With MACE-MPA-0+D3(BJ) (machine-learned potential), we obtain for Al2O3 (space group R-3, no. 148) (uniaxial strain ∥ [0001]: +1%) a strain energy Es of 0.834 meV per atom and a uniaxial stress σ (positive in tension) of 2.969 GPa. With rigid-ion Morse (force field), we obtain for GeO6Si2 (space group C222, no. 21) (biaxially strained by +2.25% in the (001) plane, cell otherwise fixed) a strain energy Es of 12.27 meV per atom and an average in-plane stress (tensile positive) of 5.657 GPa. With EAM (force field), we obtain for Al4Mg3 (space group C2/m, no. 12) (+1% (001) biaxial strain) (remark: doubtful: it relaxed to a cell whose proportions differ from the given one's by over 8%) a strain energy Es of 0.916 meV per atom and an average in-plane stress (tensile positive) of 0.760 GPa. Calculations on BaIP (space group Cc, no. 9) (-2.4% (100) biaxial strain) with PBEsol yield a strain energy Es of 1.950 meV per atom and an average in-plane stress (tensile positive) of -0.379 GPa. With PBEsol+D3, we obtain for ordered Mg0.5Zn0.5O (space group I41/amd, no. 141) (uniaxial strain ∥ [100]: +0.5%) a strain energy Es of 0.200 meV per atom and a uniaxial stress σ (positive in tension) of 1.347 GPa. With PET-OMat-S (machine-learned potential), we obtain for ordered InAl0.5Ga0.5O3 (space group R3, no. 146) (-2% (0001) biaxial strain) a strain energy Es of 10.99 meV per atom and an average in-plane stress (tensile positive) of -8.184 GPa. With PBEsol, we obtain for 2H delafossite AgAlO2 (+1.5% (0001) biaxial strain) a strain energy Es of 5.037 meV per atom and an average in-plane stress (tensile positive) of 5.107 GPa. With MACE-MPA-0 (machine-learned potential), we obtain for tetragonal HfO2 (uniaxial strain ∥ [100]: -0.8%) a strain energy Es of 0.421 meV per atom and a uniaxial stress σ (positive in tension) of -1.529 GPa. Calculations on WMoC (space group I-4m2) (+1.6% uniaxial strain along [110], other dimensions held) with SevenNet-l3i5 (machine-learned potential) yield a strain energy Es of 3.979 meV per atom and a uniaxial stress σ (positive in tension) of 6.180 GPa. With PET-OMAD-S (machine-learned potential), we obtain for LaPt5 (space group P6/mmm) (-0.8% uniaxial strain along [1-100]) a strain energy Es of 0.579 meV per atom and a uniaxial stress σ (positive in tension) of -1.337 GPa. With MACE-MPA-0 (machine-learned potential), we obtain for ordered Ta0.2Nb0.8N (space group Amm2, no. 38) (+2.4% (010) biaxial strain) a strain energy Es of 28.03 meV per atom and an average in-plane stress (tensile positive) of 16.50 GPa. With PW91, we obtain for a freestanding sheet of CdI2 (biaxial in-plane strain ε = -1%) a strain energy Es of 1.340 meV per atom and an average in-plane stress (tensile positive) of -0.359 N/m. Calculations on PtSe4Zr (space group P2/c, no. 13) (-1% (100) biaxial strain) with PBE+D3(BJ) yield a strain energy Es of 1.531 meV per atom and an average in-plane stress (tensile positive) of -1.099 GPa. Calculations on PbF2 (space group Fm-3m) (+1.5% biaxial strain in the (111) plane) with LAK yield a strain energy Es of 1.995 meV per atom and an average in-plane stress (tensile positive) of 1.450 GPa. With LDA, we obtain for cubic perovskite O3SrTi (uniaxial strain ∥ [111]: -1.2%) a strain energy Es of 1.658 meV per atom and a uniaxial stress σ (positive in tension) of -3.622 GPa. With PET-MAD-S 1.6 (machine-learned potential), we obtain for MoN2Ti (space group C2/m, no. 12) (+0.8% (100) biaxial strain) a strain energy Es of 2.051 meV per atom and an average in-plane stress (tensile positive) of 4.190 GPa. Calculations on N5Ti8 (space group P-4m2, no. 115) (biaxially strained by +1.5% in the (100) plane, cell otherwise fixed) with GFN1-xTB (tight binding) yield a strain energy Es of 7.043 meV per atom and an average in-plane stress (tensile positive) of 6.029 GPa. With PBE+D3, we obtain for zinc-blende CdS (space group F-43m, no. 216) (uniaxial strain ∥ [001]: -2%) a strain energy Es of 0.777 meV per atom and a uniaxial stress σ (positive in tension) of -0.470 GPa. With GFN1-xTB (tight binding), we obtain for Ga7AlP3As5 (space group Cm) (-1.6% biaxial strain in the (001) plane) a strain energy Es of 4.005 meV per atom and an average in-plane stress (tensile positive) of -1.770 GPa. Calculations on ordered ZrTa0.5Nb0.5Si2 (space group P2/m, no. 10) (+1% (100) biaxial strain) with PET-OMAD-S (machine-learned potential) yield a strain energy Es of 1.066 meV per atom and an average in-plane stress (tensile positive) of 0.938 GPa. With PET-OMAD-S (machine-learned potential), we obtain for Al2As6Ga3In (space group P3m1, no. 156) (-0.5% (11-20) biaxial strain) a strain energy Es of 0.473 meV per atom and an average in-plane stress (tensile positive) of -0.637 GPa. With MACE-MPA-0 (machine-learned potential), we obtain for GeMg2O6Ti (space group R3, no. 146) (-0.8% (10-10) biaxial strain) a strain energy Es of 1.217 meV per atom and an average in-plane stress (tensile positive) of -2.366 GPa. Calculations on ordered Hf0.5Ti0.5GeSi (space group F222, no. 22) (+0.8% (010) biaxial strain) with CHGNet 0.3.0 (machine-learned potential) yield a strain energy Es of 0.838 meV per atom and an average in-plane stress (tensile positive) of 0.949 GPa. Calculations on CoNi4Si10 (space group Immm, no. 71) (-1% (100) biaxial strain) with PET-OMat-S (machine-learned potential) yield a strain energy Es of 1.861 meV per atom and an average in-plane stress (tensile positive) of -2.245 GPa.